Within r2SCAN meta-GGA, the defect pyrochlore CsTaTeO₆(0 1 1) surface in Imma, orthorhombic (remark: may be polar) is found to have a surface energy per unit area of 1.49 J m⁻².
the orthorhombic Be₂AlSbTe₂(3 1 2) surface in Imm2, orthorhombic was studied in r²SCAN+rVV10, where its surface energy per unit area equals 0.65 J m⁻².
the rhombohedral Sn₂S₃(0001) surface in R3̄m, rhombohedral was studied in r²SCAN+rVV10, where its surface energy per unit area equals 0.15 J m⁻².
Within r2SCAN meta-GGA, the trigonal Ni₆As₅Te₃(0001) surface in P3̄m1, trigonal (spin-restricted) is found to have a surface energy per unit area of 0.08 J m⁻².